According to HSE06 ΔSCF, an Al atom (bonded to 4 O at 1.67 to 1.89 Å; 2.7 Å from the defect's centre; 4.1 Å into the amorphous Al2O3 from the interface) at an O vacancy with added N (charge +5; 1.8 Å into the amorphous Al2O3 from the interface) in a stack of all-amorphous Al2O3-on-InGaZnO4 stack (remark: atoms' shifts narrowly missed their lab check; one small model of the interface; includes a wider rearrangement of the stack; an unsure alignment; atoms move off their sites; the frozen core made Al's shifts 12% off in test molecules) has an Al 2p CLS vs. the same atom with the defect absent of 1.75 eV. According to LAK on r2SCAN geometries, an In atom (bonded to 6 O at 2.04 to 2.48 Å) in amorphous In-Zn-O with In:Zn = 1:1 (defect-free, melt-quenched sample 7) (remark: such values missed their lab check, which had only other elements; a learned potential made the glass) has a ¹¹⁵In nuclear quadrupole coupling constant (C_Q) of -396 MHz. According to HSE06 on r2SCAN geometries (VASP), an interstitial helium atom at a (0001) single Shockley fault (1SSF) with (3,1) stacking in SiC in P6_3mc, no. 186 (4H stacking, Zhdanov indices ordered towards the Si face, total charge 0 e) (remark: not checked against measurements) has an E_seg to the most favorable site near the fault center (negative = binding) of -0.007 eV. According to DFT-r2SCAN, P-site N at the 30° B-core Shockley partial in BP in F-43m, no. 216 (Burgers vector 1/6⟨112⟩, line along ⟨110⟩, glide plane (111), core structure: glide set, with its core atoms paired along the line, one defect per 12.8 Å of line) has a N nearest-neighbour distance at the dislocation core (q = 0) of 1.64 Å, a Löwdin atomic charge of N at the dislocation core (defect charge state 0) of -0.28 e, a lowest-energy site to core center distance (q = 0) of 5.2 Å and an excess Voronoi volume of its most stable site in the clean dislocation core, for charge state 0 of -3.7 %. At the r2SCAN+rVV10 on rescaled rev-vdW-DF2 geometries level, F in a subsurface interstitial site below the N-terminated (10-11) face of TaN in the ε phase (areal fluorine concentration 1.2 nm⁻², lowest-energy configuration with the atom 2.15–4.3 Å below the surface) (remark: the same calculation in rev-vdW-DF2 missed its lab check on pure metals) shows an absorption energy of fluorine with respect to gaseous HF minus half a molecule of H2 (negative values are exothermic) of 1.21 eV and a ΔE vs. F(ads) of 3.81 eV. According to harmonic transition-state theory on rev-vdW-DF2, the reaction of adsorbed 1-dimethylamino-2-propoxide with HCOOH* to form adsorbed 1-dimethylamino-2-propanol and HCOO* on Ni(111) (Hdmap: 1-dimethylamino-2-propanol, dmap: 1-dimethylamino-2-propoxide) (remark: this method missed its lab check on barriers; no saddle was found on the path) has a log₁₀(k1/s⁻¹), forward step, per site with θ = 1 for each adsorbed reactant, T = 200 °C of 8.4, a log₁₀(k1/s⁻¹), forward step, per site with θ = 1 for each adsorbed reactant, T = 300 °C of 9.2, a log₁₀(k1/s⁻¹), forward step, per site with θ = 1 for each adsorbed reactant, T = 400 °C of 9.8 and a log10 of the reverse rate coefficient in s⁻¹ per surface site at 300 °C, for unit coverages of the reacting species of 9.8. According to HISS, oxygen vacancy near the a-Al2O3/a-SiO2 interface (2.6 Å into the amorphous Al2O3 from interface 1, total charge +2, reaction: H in the O vacancy + H on a nearby anion → the vacancy + H2) (remark: one path at one site in one model; the H2 is bound to the site; not checked against measurements) has an activation barrier in the forward direction of 0.44 eV, a backward barrier of 0.13 eV and an EFS − EIS of 0.31 eV. At the r2SCAN ΔSCF on r2SCAN+rVV10 geometries level, an O atom (in CrHO3; bonded to H and Cr; accepting an H bond from O, donating an H bond to O) of the adsorbed product of the step O-CrO2Cl* + H2O → O-CrO2(OH)* + HCl (earlier: CrO2Cl2 binds at O-H and loses Cl as HCl) on α-cristobalite SiO2(101) with 4.9 single silanols per nm² (coverage 0.61 per nm²) (remark: not checked against measurements; the product may have lower forms; less sure, as electrons probably drifted into a level that the hole pulls down) shows an O 1s core-level shift (CLS) from the line of O bound to Cr in gas-phase CrO2Cl2 of -0.91 eV and a final-state contribution to the O 1s core-level shift relative to O bonded to Cr in gas-phase CrO2Cl2 of 0.09 eV. At the DFT-PBEsol level, a rutile TiO2 supercell (16 formula units) with 2 Y and 1 Mo substituting for Ti atoms (lowest-energy configuration found, relaxed to zero stress, space group P1, parent rutile axes with a ≤ b) (remark: not checked against measurements; the rutile cell is partly reconstructed; the rutile cell can't hold a distortion that may lower it; undoped rutile TiO2 comes out much too soft; includes local shifts around the defects) shows an average a-axis polar displacement of titanium atoms of 0.026 Å, an average polar displacement of Ti along b of 0.009 Å and an average polar shift of Ti in the c direction of 0.057 Å. According to r2SCAN on r2SCAN+rVV10 geometries, the reaction Si-H + NH3 → Si-NH2 + H2 of one molecule with one Si-H bond in silicon-rich hydrogenated amorphous silicon nitride (SiN:H) with 13% H (modelled as Si52N56H16) (mean over 3 typical bonds) (remark: the same calculation in r2SCAN+rVV10 missed its lab check on reaction energies; the glass is a bond-switching model) has an overall reaction energy from the separated molecule and glass to the reacted glass and gaseous by-product (negative if exothermic) of -0.23 eV. At the transition-state theory on HSE06//r2SCAN+rVV10 with r2SCAN+rVV10's prefactor level, an individual In adatom on the (2×1) reconstruction of Si(100) with all dimer atoms singly Cl-terminated (remark: the same calculation in r2SCAN+rVV10 missed its lab check on barriers; may depend on the cell and k-mesh) shows a single-path hopping rate in the most favorable direction at 25 °C of 1.7e+07 s⁻¹, a single-path hopping rate in the most favorable direction at 100 °C of 1.5e+08 s⁻¹, a single-path hopping rate in the most favorable direction at 250 °C of 1.8e+09 s⁻¹ and a single-path hopping rate in the most favorable direction at 400 °C of 7.1e+09 s⁻¹. According to r2SCAN+rVV10, the band of the antisymmetric Mo-O stretch of O bonded to Mo (one mode per cell) at the reacting site before the step O-H* + O-MoO2Cl* → (O)2MoO2* + HCl (earlier: MoO2Cl2 binds at O-H and loses Cl as HCl) on amorphous InGaZnO4 with 6.9 OH/nm² (1.2 nm² surface cell) (remark: not checked against measurements; one small patch, and a learned potential made the glass) has an IIR per cell (E ⊥ surface) of 37 km/mol. At the one-shot HSE06 on r2SCAN+rVV10 orbitals and geometries level, an unsupported 4-cation-layer (111) slab cleaved from ferroelectric o-HfO2 (Pca21) (4 adsorbed H2O per face in a 45 Å² cell, negative face given 1 H⁺ taken from the positive face, polar direction c) (remark: not checked against measurements; some molecules are loosely bound and turn easily; sensitive to the arrangement of H; the k-mesh can miss a band edge) shows a χ (bulk CBM, P⁺ surface) of 0.65 eV. At the LAK on r2SCAN geometries level, a Ga atom (bonded to 5 O at 1.86 to 2.02 Å) in amorphous In-Ga-Zn-O (In:Ga:Zn = 2:3:1) (defect-free, melt-quenched sample 4) (remark: such values missed their lab check; a learned potential made the glass) shows a C_Q (e²qQ/h) of ⁷¹Ga of 8.7 MHz. According to RPBE, Ni3Sn4 in C2/m (remark: not checked against measurements) has a λ of 0.276, a λtr along a (xx) of 0.286, a yy transport coupling constant λtr, with y parallel to b of 0.284, a zz transport e-ph coupling constant λtr of 0.287 and a logarithmically averaged phonon energy ħω_log of 12.8 meV. At the optB88-vdW//rev-vdW-DF2 level, the reaction Mo(PF3)6* → Mo(PF3)5* + PF3* on Si-terminated tetragonal MoSi2(112) precovered with 1.8 PF3 per nm² (supercell area of 1.65 nm²) (remark: the same calculation in rev-vdW-DF2 missed its lab check on clean surfaces' barriers; counts from the reactant's rearranged layer) shows an energy of the activated complex relative to the reactant in the gas phase of 0.16 eV and an ETS(covered) − ETS(clean), both relative to the gas phase of -0.35 eV. At the DFT-PBEsol level, the band of the antisymmetric Al-O stretch of O bonded to three Al (one mode per cell) at the reacting site after the step O-SiMe3* + AlMe3 → O-AlMe2* + SiMe4 (earlier: SiMe3(NMe2) binds at O-H and loses NMe2 as HNMe2) on hydroxylated α-Al2O3(0001) slab bearing 15.3 bridging OH per square nanometer of surface (1.4 nm² surface cell) (remark: such values missed their lab check in r2SCAN+rVV10; the product may have lower forms) shows a harmonic normal-mode frequency of 761 cm-1. At the r2SCAN+rVV10 level, O3 on clean Re(0001) (molecularly adsorbed at 0.95 per nm²) (remark: this method missed its lab check; at best metastable, as a reacted form is lower in r2SCAN+rVV10) shows an adsorbate binding energy Eb (more negative = stronger binding) of -3.79 eV. At the DFT-PBEsol level, the band of the antisymmetric deformation of CH3 bonded to Al (mixed with the antisymmetric deformation of CH3 bonded to Si; 2 modes per cell) at the reacting site after the step SiMe3* → SiMe2* + Me* (earlier: SiMe3(NMe2) dissociates at its bond to NMe2) on pristine Al(111) slab (1.1 nm² surface cell) (remark: such values missed their lab check in r2SCAN+rVV10; the product may have lower forms) shows an intensity-weighted centroid of the harmonic frequencies of 1362 cm-1. At the RPBE level, diffusion of the pair of substitutional Ti and a vacancy on Ni sites along the Σ5 (310)[001] symmetric tilt grain boundary in CsCl-type NiAl (remark: not checked against measurements; a lower path may exist) shows a migration activation energy Ea,m parallel to [001] of 1.71 eV. At the transition-state theory on r2SCAN+rVV10 level, an adsorbed Co monomer on a pseudomorphic Re double layer on Ru(0001) (remark: not checked against measurements; the added element's arrangement is assumed) shows a single-path hopping rate in the most favorable direction at 25 °C of 5.2e+09 s⁻¹, a single-path hopping rate in the most favorable direction at 100 °C of 1.8e+10 s⁻¹ and a single-path hopping rate in the most favorable direction at 250 °C of 7.6e+10 s⁻¹. According to LAK with a full core hole on r2SCAN geometries, the mean spectrum of 64 random O atoms in amorphous In-Ga-O with In:Ga = 3:1 (non-defective, convolved with a 1 eV broadening function, energies calibrated using the peak observed for ZnO) (remark: such values missed their lab check; a learned potential made the glass) has an O K-edge onset energy (σ = 0.25 Mb) of 531.74 eV, an absorption-weighted mean photon energy ⟨E⟩ at the O K edge from 528 to 548 eV of 538.37 eV, a X-ray absorption peak energy Ep (O K edge, 1st of 2 peaks) of 533.8 eV and an O K-edge XAS peak position (peak 2 of 2) of 538.0 eV. At the r2SCAN ΔSCF level, a metal with a share of the trapped electrons at an O vacancy (charge 0) in amorphous In-Ga-Zn oxide (In:Ga:Zn = 3:1:2) (remark: not checked against measurements; a learned potential made the glass; some sites include a lasting rearrangement of the glass) shows an average Ga 2p binding energy shift for 6 sites occupied by Ga, with respect to the Ga average in the defect-free film of -0.32 eV, a min. ΔBE(Ga 2p) (6 Ga sites, vs. mean Ga BE of the defect-free film) of -0.56 eV, a Ga 2p binding energy minus its mean over Ga atoms in the defect-free film, highest of 6 sites where the atom in question is Ga of -0.11 eV and a 1-standard-deviation spread of the Ga 2p XPS chemical shift over the 6 sites at which that atom is gallium of 0.21 eV. At the DFT-r2SCAN level, a Cl–H defect pair (Cl(S)–H(i)) in zinc-blende ZnS in F-43m, no. 216 (charge 0, atom: Zn with 1 H at 1.70 Å, 3 S at 2.33 to 2.48 Å and 1 Cl at 2.79 Å, 1.7 Å from the defect) shows a ground-state Bader charge of Zn of 0.95 e and a change in Zn Bader charge relative to the perfect crystal of 0.01 e.